{"formula": "zinc-blende GaN", "sg": "F-43m", "case": "-1.6% uniaxial strain along [110]", "xc": "GW (G0W0 from PBEsol)", "calculated minimum direct band gap [eV]": 2.883, "measured": "unstrained GaN (zincblende, F-43m): band gap = 3.3 eV (extrapolated to 0 K)"}